With r²SCAN, we obtain for ScTc2 [P6_3/mmc, no. 194] a bulk modulus B0 of 199 GPa.
With r²SCAN, we obtain for In4Se3S [P63mc] a high-frequency dielectric constant ε∞ (r2SCAN) of 6.93.
With Boltzmann equation in PET-MAD, on a structure that the potential relaxed and DFT didn't, we obtain for Sr3TeO6 [R3, no. 146] (temperature: 300) an avg. phonon linewidth/frequency (300 K, BTE, ML potential) of 10.07 %.
Calculations on Fe9O10 [P-1, no. 2] with r2SCAN+U yield a net spin moment of 0.32 μB per atom.
With rev-vdW-DF2, we obtain for BaMgSi [P4/nmm, no. 129] a formation enthalpy of -0.44 eV atom⁻¹.
With r²SCAN, we obtain for FeGa2N3 [Pmn2_1, no. 31] a highest magnetic moment on any atom of 3.36 Bohr magnetons and a magnetisation μ0M of 0.00 T.
With r²SCAN, we obtain for the (310) surface of Sn4GePI [I-4, no. 82] a γ_surf of 0.33 J/m².
With r²SCAN, we obtain for Sc2Cu3Sb3 [Imm2, no. 44] a density of 6.27 g cm⁻³, an E_compound − E_competing phases of -6 meV per atom, a cohesion energy of 3.99 eV atom⁻¹ and an electronic density of states at the Fermi level N(EF) of 0.09 per eV per atom.